Simulation summary

Crystal	Symmetry	Theory	Remark	Result
NiAl	Pm-3m	RPBE + defect scattering theory	not checked against measurements	off-stoichiometry residual resistivity coefficient per at.% Ni excess, for Ni atoms occupying Al sites at low defect concentration 3.66 micro-ohm cm; residual resistivity per at.% excess Al in the dilute limit, with Ni vacancies as the compensating defect 7.78 micro-ohm cm
NiSi2	Fm-3m	r²SCAN + defect scattering theory	not checked against measurements; this defect holds the excess only above a site fraction of about 8e-03 at 400 °C; the real crystal may never be dilute in its defects	off-stoichiometry residual resistivity coefficient per at.% Ni excess, for Ni atoms occupying Si sites at low defect concentration 14.3 micro-ohm cm